DFT results

Compound; Symmetry; System; Functional; Remark; Result
wurtzite AlN; P63mc; C on N's site next to a vacancy of N, charge +1, spin 1/2, about Cs symmetry, nucleus: Al with 2 N at 1.84 Å and 1 C at 1.85 Å, 3.47 Å from the atom with the most spin; PBEsol on HSE06 geometries; the isotropic part lacks core polarization; "²⁷Al Fermi contact coupling A_iso -6.70 MHz; ²⁷Al anisotropic hyperfine constant b (A∥ = a + 2b) 3.41 MHz"
a-InGaZnO (In:Ga:Zn = 1:3:6); -; "O atom (bonded to 1 In, 2 Ga and 1 Zn; to 1 In and 2 Ga without the defect; 3.69 Å from the defect) at an O vacancy (charge +2; the missing O was bonded to 2 In, 1 Ga and 1 Zn; nearest metals In at 2.0 Å, Zn at 2.2 Å, Ga at 2.3 Å, In at 2.7 Å and Zn at 3.3 Å)"; r2SCAN; "not checked against measurements; a learned potential made the glass; includes a lasting rearrangement of the glass; without the cell's charged background, about 0.2 eV higher per unit of positive charge; with the core hole its sign may differ"; "O 1s binding energy shift without final-state effects, relative to the O average in the defect-free film 0.40 eV; initial-state ΔBE(O 1s) vs. the same atom without the defect 0.42 eV"